r2SCAN meta-GGA predicts that a film of amorphous Zr0.7Hf0.3O1.22N0.52 on 4H-SiC (remark: a learned potential made the glass) has a volumetric mass density of the gate dielectric of 6.659 g/cm^3 and a high-frequency dielectric constant of the insulator of 5.529.
r2SCAN meta-GGA gives amorphous Hf0.6Sc0.4O1.8 on 4H-SiC (remark: a learned potential made the glass) a volumetric mass density of the gate dielectric of 7.008 g/cm^3 and a high-frequency dielectric constant of the insulator of 4.088.
r2SCAN meta-GGA gives a film of amorphous Si0.8Al0.2O1.38N0.35 on 4H-SiC (remark: a learned potential made the glass) a volumetric mass density of the gate dielectric of 2.407 g/cm^3 and a high-frequency dielectric constant of the insulator of 2.462.
r2SCAN meta-GGA gives amorphous Tm0.5Zn0.5O0.91N0.23 on 4H-SiC (remark: a learned potential made the glass) a volumetric mass density of the gate dielectric of 7.734 g/cm^3 and a high-frequency dielectric constant of the insulator of 4.471.
r2SCAN meta-GGA gives a film of amorphous YO0.91N0.39 on Ga2AsP (remark: a learned potential made the glass; this method failed its lab check) a volumetric mass density of the gate dielectric of 4.781 g/cm^3 and a high-frequency dielectric constant of the insulator of 4.551.
r2SCAN meta-GGA predicts that a film of amorphous Hf0.9Sc0.1O1.95 on 1L-MoS2 (remark: a learned potential made the glass; this method failed its lab check) has a volumetric mass density of the gate dielectric of 8.464 g/cm^3 and a high-frequency dielectric constant of the insulator of 4.087.
r2SCAN meta-GGA predicts that amorphous La0.8Ti0.2O1.6 on InGaAs2 (remark: a learned potential made the glass; this method failed its lab check) has a volumetric mass density of the gate dielectric of 5.736 g/cm^3 and a high-frequency dielectric constant of the insulator of 4.230.
r2SCAN meta-GGA predicts that a film of amorphous Y0.9Hf0.1O1.55 on GaN (remark: a learned potential made the glass) has a volumetric mass density of the gate dielectric of 5.398 g/cm^3 and a high-frequency dielectric constant of the insulator of 3.821.
r2SCAN meta-GGA predicts that a film of amorphous Hf0.7Tb0.3O1.85 on GaN (remark: a learned potential made the glass) has a volumetric mass density of the gate dielectric of 8.732 g/cm^3 and a high-frequency dielectric constant of the insulator of 4.046.
r2SCAN meta-GGA gives a film of amorphous Si0.8Ta0.2O1.8N0.2 on 4H-SiC (remark: a learned potential made the glass) a volumetric mass density of the gate dielectric of 3.296 g/cm^3 and a high-frequency dielectric constant of the insulator of 2.526.
r2SCAN meta-GGA gives a film of amorphous B0.5Si0.5O1.5N0.17 on GaN (remark: a learned potential made the glass) a volumetric mass density of the gate dielectric of 2.021 g/cm^3 and a high-frequency dielectric constant of the insulator of 2.222.
r2SCAN meta-GGA predicts that a film of amorphous Zn0.6Dy0.4O0.87N0.22 on Ge (remark: a learned potential made the glass; this method failed its lab check) has a volumetric mass density of the gate dielectric of 6.909 g/cm^3 and a high-frequency dielectric constant of the insulator of 4.471.
r2SCAN meta-GGA gives a film of amorphous SiO0.8N0.8 on 1L-WSe2 (remark: a learned potential made the glass; this method failed its lab check) a volumetric mass density of the gate dielectric of 2.489 g/cm^3 and a high-frequency dielectric constant of the insulator of 2.884.
r2SCAN meta-GGA gives a film of amorphous Si0.8Hf0.2O2 on 1L-WSe2 (remark: a learned potential made the glass; this method failed its lab check) a volumetric mass density of the gate dielectric of 3.265 g/cm^3 and a high-frequency dielectric constant of the insulator of 2.344.
r2SCAN meta-GGA gives a film of amorphous Lu2O3 on InGaSb2 (remark: a learned potential made the glass; this method failed its lab check) a volumetric mass density of the gate dielectric of 9.266 g/cm^3 and a high-frequency dielectric constant of the insulator of 3.665.
r2SCAN meta-GGA gives a film of amorphous Si0.6B0.4O0.72N0.72 on GaN (remark: a learned potential made the glass) a volumetric mass density of the gate dielectric of 2.276 g/cm^3 and a high-frequency dielectric constant of the insulator of 2.760.
r2SCAN meta-GGA gives a film of amorphous SiO0.44N1.04 on SiGe3 (remark: a learned potential made the glass; this method failed its lab check) a volumetric mass density of the gate dielectric of 2.609 g/cm^3 and a high-frequency dielectric constant of the insulator of 3.225.
r2SCAN meta-GGA gives a film of amorphous Ti0.6Al0.4O1.1N0.47 on Si (remark: a learned potential made the glass; this method failed its lab check) a volumetric mass density of the gate dielectric of 3.464 g/cm^3 and a high-frequency dielectric constant of the insulator of 5.112.
r2SCAN meta-GGA gives amorphous Zr0.7Si0.3O1.45N0.36 on GaN (remark: a learned potential made the glass) a volumetric mass density of the gate dielectric of 4.481 g/cm^3 and a high-frequency dielectric constant of the insulator of 4.314.
r2SCAN meta-GGA gives a film of amorphous Sc0.5Ta0.5O1.71N0.19 on 4H-SiC (remark: a learned potential made the glass) a volumetric mass density of the gate dielectric of 6.028 g/cm^3 and a high-frequency dielectric constant of the insulator of 4.359.
r2SCAN meta-GGA predicts that a film of amorphous Ge0.9La0.1O1.42N0.35 on Si3Ge (remark: a learned potential made the glass; this method failed its lab check) has a volumetric mass density of the gate dielectric of 4.255 g/cm^3 and a high-frequency dielectric constant of the insulator of 3.203.
r2SCAN meta-GGA gives a film of amorphous BTbO3 on GaAs (remark: a learned potential made the glass; this method failed its lab check) a volumetric mass density of the gate dielectric of 5.478 g/cm^3 and a high-frequency dielectric constant of the insulator of 3.028.
r2SCAN meta-GGA predicts that a film of amorphous Ta0.6Si0.4O2.3 on Si3Ge (remark: a learned potential made the glass; this method failed its lab check) has a volumetric mass density of the gate dielectric of 5.042 g/cm^3 and a high-frequency dielectric constant of the insulator of 3.119.
r2SCAN meta-GGA predicts that a film of amorphous Hf0.8Al0.2O1.9 on 1L-MoTe2 (remark: a learned potential made the glass; this method failed its lab check) has a volumetric mass density of the gate dielectric of 7.823 g/cm^3 and a high-frequency dielectric constant of the insulator of 3.777.
r2SCAN meta-GGA gives a film of amorphous BO0.91N0.39 on InGaAs2 (remark: a learned potential made the glass; this method failed its lab check) a volumetric mass density of the gate dielectric of 1.680 g/cm^3 and a high-frequency dielectric constant of the insulator of 2.305.
r2SCAN meta-GGA predicts that a film of amorphous Si0.8Sn0.2O2 on 4H-SiC (remark: a learned potential made the glass) has a volumetric mass density of the gate dielectric of 2.785 g/cm^3 and a high-frequency dielectric constant of the insulator of 2.294.
r2SCAN meta-GGA gives a film of amorphous BeO on 1L-MoTe2 (remark: a learned potential made the glass; this method failed its lab check) a volumetric mass density of the gate dielectric of 2.383 g/cm^3 and a high-frequency dielectric constant of the insulator of 2.650.
r2SCAN meta-GGA gives amorphous B0.7Hf0.3O1N0.43 on GaN (remark: a learned potential made the glass) a volumetric mass density of the gate dielectric of 4.388 g/cm^3 and a high-frequency dielectric constant of the insulator of 3.113.
r2SCAN meta-GGA gives a film of amorphous Hf0.8Sn0.2O2 on 4H-SiC (remark: a learned potential made the glass) a volumetric mass density of the gate dielectric of 8.235 g/cm^3 and a high-frequency dielectric constant of the insulator of 3.990.
r2SCAN meta-GGA predicts that amorphous BScO3 on 4H-SiC (remark: a learned potential made the glass) has a volumetric mass density of the gate dielectric of 2.600 g/cm^3 and a high-frequency dielectric constant of the insulator of 2.929.
r2SCAN meta-GGA predicts that amorphous Ga0.9Si0.1O1.55 on monolayer MoTe2 (remark: a learned potential made the glass; this method failed its lab check) has a volumetric mass density of the gate dielectric of 4.501 g/cm^3 and a high-frequency dielectric constant of the insulator of 3.117.
r2SCAN meta-GGA gives a film of amorphous Si0.7Zr0.3O2 on Si (remark: a learned potential made the glass; this method failed its lab check) a volumetric mass density of the gate dielectric of 2.932 g/cm^3 and a high-frequency dielectric constant of the insulator of 2.623.